First-principles data

Crystal  Space group  Case  Theory  Remark  Surface energy per unit area [J/m²]
B4N2PAs  P3m1, trigonal  (11-20) face, 5.9 Å film  SevenNet-0 (machine-learned potential)  doubtful: the cells may differ in a second way, such as a distortion that only some of them made, so their differences needn't come from the stated change  -0.90
PbSn4Se5  I4/mmm  (110) surface, 6.0 Å film  rVV10  doubtful: it includes the strain energy of another functional's geometry  0.30
AlBAsSb  R3m, rhombohedral  (11-20) face, 5.8 Å film  DFT-PBE  -  0.06
ordered GeS0.5Se0.5  Cm, monoclinic  (010) face, 3.8 Å film  DFT-PBEsol  -  0.26
Mn2CuSn  Ama2, orthorhombic  (100) face, 6.4 Å film  DFT-PBEsol  -  1.46
CdNiO2  P3m1  (11-20) surface, 6.5 Å film  PET-OMat-S (machine-learned potential)  -  0.63
Ti2CoAl3  P4mm, tetragonal  (110) face, 6.1 Å film  DFT-r2SCAN  doubtful: it includes the strain energy of another functional's geometry  1.76
lithium cobalt dioxide (LiCoO2)  P6_3mc, hexagonal  (11-20) face, 7.1 Å film  DFT-PBE  -  1.98
CsRbH2  R-3m  (11-20) surface, 8.6 Å film  MACE-MPA-0 (machine-learned potential)  -  0.28
fluorite-type cobalt disilicide  Fm-3m, cubic  (111) face, 18.6 Å film  PET-OMat-S (machine-learned potential)  -  1.27
Na6SbBi  P-6m2, hexagonal  (11-20) face, 10.7 Å film  DFT-PBEsol  -  0.36
Fe4Ni  I4/m, tetragonal  (110) face, 9.0 Å film  DFT-PBE  -  2.61